Crystal & Symmetry & System & measured & Method & Result \\
\hline
Al$_2$AsSb & No. 115 & [110] axis strained uniaxially by -2% & - & PET-MAD-S 1.6 (machine-learned potential) & lowest optical phonon at the zone centre (negative if imaginary) 81.27 cm⁻¹ \\
GaP & P63mc & on the lattice of GaAs & - & WC & lowest optical phonon at the zone centre (negative if imaginary) 80.70 cm⁻¹ \\
Y-Ni-Al compound YNi$_4$Al & No. 187 & - & - & SevenNet-0 (machine-learned potential) & lowest optical phonon at the zone centre (negative if imaginary) 55.03 cm⁻¹ \\
antiperovskite Ca3SnO & Pm-3m & +6.75% shear strain between [001] and [110] & - & SevenNet-l3i5 (machine-learned potential) & lowest optical phonon at the zone centre (negative if imaginary) 89.38 cm⁻¹ \\
cubic F$_2$Sr & No. 225 & pressurized to 2 GPa & F2Sr (fluorite, Fm-3m) at ambient pressure: electronic permittivity = 2.08 & DFT (PBE) & lowest optical phonon at the zone centre (negative if imaginary) 210.8 cm⁻¹; mean electronic relative permittivity 2.236 \\
wurtzite AlN & - & +2.4% [11$\bar{2}$0] uniaxial strain, lateral dimensions fixed & unstrained AlN (P63mc): electronic permittivity = 4.6 & DFT (PBEsol) & lowest optical phonon at the zone centre (negative if imaginary) 235.8 cm⁻¹; mean electronic relative permittivity 4.614 \\
Sb$_2$Te$_3$ & - & 2D slab & - & PET-MAD-S 1.6 (machine-learned potential) & lowest optical phonon at the zone centre (negative if imaginary) 46.56 cm⁻¹ \\
GeTeZr & No. 129 & [001] axis strained uniaxially by -2.4% & - & PBE+D3(BJ) & lowest optical phonon at the zone centre (negative if imaginary) 92.21 cm⁻¹ \\
TiSiC2 & P63mc & -2% biaxial strain in the (0001) plane & - & DFT (PBE) & lowest optical phonon at the zone centre (negative if imaginary) 86.20 cm⁻¹ \\
indium gallium aluminum antimonide In$_2$Ga$_2$AlSb$_5$ & No. 160 & (0001) biaxial strain, ε = -0.75% & - & MACE-MPA-0+D3(BJ) (machine-learned potential) & lowest optical phonon at the zone centre (negative if imaginary) 25.97 cm⁻¹ \\
tin sulfide SnS & No. 62 & +2% [001] uniaxial strain, lateral dimensions fixed & - & DFT (PBEsol) & lowest optical phonon at the zone centre (negative if imaginary) 39.10 cm⁻¹ \\
HfWO5 & Cm & - & - & PET-OMAD-S (machine-learned potential) & lowest optical phonon at the zone centre (negative if imaginary) 68.38 cm⁻¹ \\
SiSn & No. 225 & (001) biaxial strain, ε = -0.75% & - & GFN1-xTB (tight binding) & lowest optical phonon at the zone centre (negative if imaginary) 305.2 cm⁻¹ \\
rubidium silver indium fluoride Rb$_2$AgInF$_6$ & No. 225 & - & - & DFT (PBEsol) & lowest optical phonon at the zone centre (negative if imaginary) -71.47 cm⁻¹; mean electronic relative permittivity 2.579; long-wavelength refractive index (mean over directions) 1.606; birefringence (extraordinary less ordinary index) 0.000 \\
cubic KO$_3$Ta & - & [110] axis strained uniaxially by -1.5% & unstrained KO3Ta (Pm-3m): electronic permittivity = 4.592; unstrained KO3Ta (cubic, Pm-3m): refractive index = 2.24 (single crystal, at 623 nm) & DFT (PBEsol) & lowest optical phonon at the zone centre (negative if imaginary) 43.62 cm⁻¹; mean electronic relative permittivity 5.543; long-wavelength refractive index (mean over directions) 2.354 \\
Sr-Au compound SrAu$_5$ & No. 191 & [0001] axis strained uniaxially by -1.5% & - & PET-OMat-S (machine-learned potential) & lowest optical phonon at the zone centre (negative if imaginary) 35.55 cm⁻¹ \\
Rh$_3$Se$_2$Si$_2$ & No. 166 & - & - & DFT (r2SCAN) & lowest optical phonon at the zone centre (negative if imaginary) -96.56 cm⁻¹ \\
lead strontium titanium oxide PbSrTi$_2$O$_6$ & No. 123 & - & - & PET-OMAD-S (machine-learned potential) & lowest optical phonon at the zone centre (negative if imaginary) -123.8 cm⁻¹ \\
cadmium zinc oxide CdZnO$_2$ & No. 156 & - & - & BLYP & lowest optical phonon at the zone centre (negative if imaginary) 72.11 cm⁻¹ \\
LiTaO3 & Cmcm & - & LiTaO3 (R3c): electronic permittivity = 4.527 (single crystal, along c, 300 K, polarized infrared reflectivity) & DFT (PBEsol) & lowest optical phonon at the zone centre (negative if imaginary) 66.22 cm⁻¹; mean electronic relative permittivity 3.262 \\
MgHg5S3Se3 & P3m1 & - & - & SevenNet-0 (machine-learned potential) & lowest optical phonon at the zone centre (negative if imaginary) 14.47 cm⁻¹ \\
C$_8$PbSi$_7$ & No. 6 & - & - & DFT (r2SCAN) & lowest optical phonon at the zone centre (negative if imaginary) 95.54 cm⁻¹; mean electronic relative permittivity 7.414; long-wavelength refractive index (mean over directions) 2.723 \\
indium telluride InTe & No. 140 & - & - & DFT (PBEsol) & lowest optical phonon at the zone centre (negative if imaginary) -39.88 cm⁻¹ \\
SrNiSi2O6 & C2/c & - & - & PET-OMat-S (machine-learned potential) & lowest optical phonon at the zone centre (negative if imaginary) 39.96 cm⁻¹ \\
Al5PAs4 & I-4 & - & - & PET-OMat-S+D3(BJ) (machine-learned potential) & lowest optical phonon at the zone centre (negative if imaginary) 111.2 cm⁻¹ \\
yttrium scandium gallium nitride YSc$_2$Ga$_3$N$_6$ & No. 12 & - & - & DFT (PBEsol) & lowest optical phonon at the zone centre (negative if imaginary) -186.1 cm⁻¹ \\
Mn-Pd-Ag-In compound MnPdAgIn & No. 216 & - & - & DFT (PBEsol) & lowest optical phonon at the zone centre (negative if imaginary) 108.3 cm⁻¹ \\
CGeOPb & No. 160 & - & - & SevenNet-0 (machine-learned potential) & lowest optical phonon at the zone centre (negative if imaginary) 67.90 cm⁻¹ \\
magnesium tin sulfide MgSnS$_2$ & No. 123 & - & - & DFT (PBEsol) & lowest optical phonon at the zone centre (negative if imaginary) 98.06 cm⁻¹ \\
zirconium bismuth antimonide Zr$_5$Bi$_3$Sb & No. 193 & - & - & MACE-MPA-0 (machine-learned potential) & lowest optical phonon at the zone centre (negative if imaginary) 50.79 cm⁻¹ \\
zirconium titanium oxide ZrTiO$_4$ & No. 119 & - & - & CHGNet 0.3.0 (machine-learned potential) & lowest optical phonon at the zone centre (negative if imaginary) -229.8 cm⁻¹ \\
PtTe2 & P-3m1 & - & - & r2SCAN+rVV10 & lowest optical phonon at the zone centre (negative if imaginary) 106.1 cm⁻¹ \\